First-principles data

| Formula | Case | Functional | Remark | Result |
|---|---|---|---|---|
| H₃PO₄-induced splitting of Si(NH₂)₃-NHCH₃ (SiCN model cluster) at its Si–N bond under aqueous conditions | 3 further explicit waters, etchant at 1 mol/L, associative path | LC-ωPBE-D3(BJ)/SMD//B3LYP-D4 | this method missed its lab check | G_rel of the 3rd intermediate (adduct, T = 25 °C, zero at isolated reactants) -97.8 kJ mol⁻¹; fourth transition-state free energy with respect to infinitely separated reactants (silicon–nitrogen bond cleavage, 25 °C) -50.7 kJ mol⁻¹; ΔG of the product complex vs. separated reactants (25 °C) -154.7 kJ mol⁻¹ |
| the gas-phase reaction [RhCl(PF3)2]2 → 2 RhCl(PF3)2 | - | a collision-limit estimate on ωB97M(2)//PBE0-D3(BJ) | not checked against measurements | upper-bound log10 k(p→∞) at 200 °C, with k in s⁻¹ -6.4; upper-bound log10 k(p→∞) at 300 °C, with k in s⁻¹ -1.6; upper-bound log10 k(p→∞) at 400 °C, with k in s⁻¹ 1.8 |
| H-covered Ru(0001) at a coverage of 11.9 H atoms/nm², starting from the clean surface | reaction 1/2 H2(g) → H(surface), 0.76 nm² cell | RPBE//r²SCAN+rVV10 | r2SCAN+rVV10 missed its lab check | average reaction energy from zero to this coverage -0.42 eV; interval-averaged reaction energy (coverage from 7.9/nm² to the current coverage) -0.38 eV |
| dissociation of adsorbed RuCl(CO)₃ into adsorbed RuCl(CO)₂ and adsorbed CO on the Ru/Si-terminated (110) surface of CsCl-type RuSi | - | RPBE//rev-vdW-DF2 | this method puts whole depositions too far uphill | reaction energy for separately adsorbed reactants and products -0.65 eV |
| β-Ga₂O₃ (space group C2/m) doped with 1.6×10²¹ cm⁻³ H (2.78% substitution on the O sublattice) | periodic array of neutral dopants, site beside 3 Ga (1 of them tetrahedral), at the undoped r2SCAN lattice, site symmetry m, no spin-orbit coupling | DFT (r2SCAN) | the same calculation in HSE06 missed its lab check; another form is close in energy, and other methods may prefer it | electron optical effective mass along a from the rigid bands of the pristine host at equal carrier density 0.501 m0; conductivity effective mass along b for the undoped host with rigid bands filled to the same electron concentration 0.479 m0; rigid-band electron optical mass normal to the (001) plane of the dopant-free host at the same carrier concentration 0.475 m0 |
| Cu vacancy on the Al/Cu-terminated (201̄) surface of C2/m CuAl | top atoms shifted to the lowest form found in the cut's own cell, cell with β = 125° | DFT (r2SCAN) | not checked against measurements; a lower path may exist; this form of the face wouldn't be stable in equilibrium | Vineyard pre-exponential factor of the jump rate across [01̄0] 94 THz; size of the imaginary frequency along the reaction coordinate at the transition state, jump across [01̄0] 3.2 THz |
| Mo(CH2CHCH)Cp(CO)2 adsorbed on Mo(110) | - | rev-vdW-DF2 | - | q_ads (Bader) -2.67 e; change in work function due to adsorption of one adsorbate per 1.75 nm² -0.70 eV; upper end of the adsorbate's harmonic vibrational spectrum 3162 1/cm |
| AlCpI adsorbed on Al/Ni-terminated NiAl(110) | - | rev-vdW-DF2 | some starts fell apart, so it may be short-lived | q_ads (Bader) 0.27 e; change in work function due to adsorption of one adsorbate per 0.94 nm² -0.38 eV; upper end of the adsorbate's harmonic vibrational spectrum 3138 1/cm |